Calculated properties

| compound | space group | method | remark | result |
|---|---|---|---|---|
| ZrTi2Ir2In3 | Amm2 | DFT (r2SCAN) | - | average Bader volume per Zr atom 13.7 Å³; average Bader volume per Ti atom 10.6 Å³; average Bader volume per Ir atom 23.6 Å³; average Bader volume per In atom 21.9 Å³ |
| RbMnTiCl6 | C2/c | r2SCAN+U+rVV10 | - | magnetic moment 0.67 μB per atom |
| C6H15NO4 | C2 | r2SCAN+rVV10 | - | theoretical band gap 4.86 eV |
| V2Mo5 | C2/m | DFT (r2SCAN) | - | elastic stiffness C11 430 GPa; elastic stiffness C12 152 GPa; elastic stiffness C13 177 GPa; elastic stiffness C22 455 GPa; elastic stiffness C23 151 GPa; elastic stiffness C33 432 GPa |
| CaMg2Cu | P4/nmm | DFT (r2SCAN) | - | average net Bader charge per Ca atom 1.31 e; average net Bader charge per Mg atom 0.67 e; average net Bader charge per Cu atom -2.64 e |
| La3Rh4Ge4 | I-43m | DFT (r2SCAN) | - | unscreened Drude plasma frequency ħω_p 1.91 eV; lowest plasmon frequency 13.75 eV; absorptance averaged over the solar spectrum in the opaque limit 48 %; luminous transmittance T_lum for a 10 nm thin film 24 %; mean ε2 over 800–2500 nm (interband only, no Drude term) 28 |
| La4BiAsSe2 | P2/m | r2SCAN+rVV10 | - | width of the hyperbolic region 0.00 eV; mean ε2 over 800–2500 nm (interband only, no Drude term) 3.9 |
| Ta4NiPt | P4/mcc | DFT (r2SCAN) | - | modulus of rigidity (G) 105 GPa; elastic modulus 275 GPa; Poisson's ratio 0.31; crystallographic density Dx 16.4 g/cm^3; inverse volume compressibility 240 GPa; universal anisotropy index A^U 0.24 |
| La2FeZnC | P4/mmm | DFT (r2SCAN) | - | largest local spin moment inside an integration sphere 2.04 μB |
| Mn2CoPtN | P4/mmm | DFT (r2SCAN) | - | interband contribution to ε2 at 3 eV 16; interband contribution to ε2 at 5 eV 8.4 |
| Y2P | Pnma | DFT (r2SCAN) | - | interband contribution to ε2 at 0.5 eV 27; interband contribution to ε2 at 0.75 eV 25; interband contribution to ε2 at 1 eV 25; interband contribution to ε2 at 1.25 eV 21; interband contribution to ε2 at 1.5 eV 17; interband contribution to ε2 at 2 eV 11 |
| Sc4Cu3Ag | P4/mmm | DFT (r2SCAN) | - | nearest-neighbour bond length d(Sc–Cu) 2.80 Å; nearest-neighbour bond length d(Sc–Ag) 2.95 Å |
| Ca5Pd2Ag | I4/mcm | DFT (r2SCAN) | - | reflectance at a wavelength of 450 nm 51 %; reflectance at a wavelength of 550 nm 62 %; reflectance at a wavelength of 633 nm 68 %; reflectance at a wavelength of 650 nm 68 % |
| Rh2Ga | P63/mmc | DFT (r2SCAN) | - | Drude plasma energy ħΩ_p 5.00 eV; RMS Fermi velocity 4.75 ×10⁵ m/s; product of resistivity and mean free path 9.64 ×10⁻¹⁶ Ω m²; ħω_p,min 4.01 eV; plasma frequency along the direction where it is highest 6.54 eV; electrical resistivity times electron mean free path (ρ·λ) for transport along the best axis 5.53 ×10⁻¹⁶ Ω m² |
| Sc5Se7 | C2/m | DFT (r2SCAN) | - | orbital-resolved DOS at EF for Sc 3d (eV⁻¹ per Sc atom) 0.49; orbital-resolved DOS at EF for Se 4p (eV⁻¹ per Se atom) 0.027 |
| SrGa4Al3 | P4/mmm | DFT (r2SCAN) | - | orbital-resolved DOS at EF for Sr 4d (eV⁻¹ per Sr atom) 0.17; orbital-resolved DOS at EF for Ga 4s (eV⁻¹ per Ga atom) 0.072; orbital-resolved DOS at EF for Ga 4p (eV⁻¹ per Ga atom) 0.23; orbital-resolved DOS at EF for Al 3p (eV⁻¹ per Al atom) 0.19 |
| AcSi7P10 | P1 | DFT (r2SCAN) | - | orbital-resolved DOS at EF for Ac 6d (eV⁻¹ per Ac atom) 0.48; orbital-resolved DOS at EF for Ac 5f (eV⁻¹ per Ac atom) 0.057; orbital-resolved DOS at EF for Si 3p (eV⁻¹ per Si atom) 0.15; orbital-resolved DOS at EF for P 3p (eV⁻¹ per P atom) 0.090 |
| UTe2Br6 | P-1 | r2SCAN+rVV10 | - | average Bader volume per U atom 18.6 Å³; average Bader volume per Te atom 35.1 Å³; average Bader volume per Br atom 37.4 Å³ |
| Rh3Pt3Sn2 | Pmmm | DFT (r2SCAN) | metallic, and in good metals electrons carry most of the heat | K/G 2.28; P-wave velocity VP 4.86 km/s; transverse speed of sound 2.56 km/s; Debye-averaged speed of sound 2.86 km/s; Debye characteristic temperature 341 K; κL,min 0.89 W/m-K |
| ordered Sr3BiAs0.5P0.5 | P21/c | r2SCAN+rVV10 | - | elastic stiffness C44 20.1 GPa; elastic stiffness C55 14.9 GPa; elastic stiffness C66 21.0 GPa; elastic stiffness C15 -0.2 GPa; elastic stiffness C25 -0.5 GPa; elastic stiffness C35 0.8 GPa |
| Hf2VIn | P4/mmm | DFT (r2SCAN) | - | magnetization 0.25 T; DOS spin polarization at EF -48 % |
| BaZnInBi2 | C2/m | r2SCAN+rVV10 | - | cell volume per atom 33.0 Å³ per atom |
| NiScS2 | P3m1 | DFT (r2SCAN) | - | reflectance at a wavelength of 450 nm 29 %; reflectance at a wavelength of 550 nm 35 %; reflectance at a wavelength of 633 nm 39 %; reflectance at a wavelength of 650 nm 38 % |
| La2Pt3CuGe4 | P-4m2 | DFT (r2SCAN) | - | real part of the dielectric constant at a wavelength of 633 nm -1.3; imaginary part of the dielectric constant at a wavelength of 633 nm 11 |
| Li2Sc2HfS6 | C2/m | r2SCAN + SOC | - | split-off energy Δso 0.12 eV; hole-band spin splitting 0.00 meV; valence-band spin-splitting strength αv 0.00 eV Å; SOC-induced conduction-band spin splitting 0.00 meV; conduction-band spin-splitting coefficient α 0.00 eV Å |
| NiAs-type MoN | P63/mmc | DFT (r2SCAN) | metallic, and in good metals electrons carry most of the heat | K/G 1.58; P-wave velocity VP 8.66 km/s; transverse speed of sound 5.08 km/s; Debye-averaged speed of sound 5.63 km/s; Debye characteristic temperature 779 K; κL,min 2.3 W/m-K |
| Sc2Ni2Sn | P4/mbm | DFT (r2SCAN) | - | theoretical fundamental gap including spin–orbit effects 0.00 eV |
| C4H8O8V | Aea2 | r2SCAN+U+rVV10 | - | average Bader volume per V atom 7.5 Å³; average Bader volume per H atom 3.6 Å³; average Bader volume per C atom 6.7 Å³; average Bader volume per O atom 16.2 Å³ |
| Tl2PbThSe4 | P2/m | r2SCAN+rVV10 | - | theoretical band gap 1.33 eV |
| La2NiPtN | P21/m | DFT (r2SCAN) | - | K0 100 GPa |
| Sr2LaRh4Sb3 | P-4m2 | DFT (r2SCAN) | - | magnetization 0.027 T; DOS spin polarization at EF 8 % |
| Nd2NiB10 | Pbam | DFT (r2SCAN) | - | interband contribution to ε2 at 3 eV 9.2; interband contribution to ε2 at 5 eV 8.5 |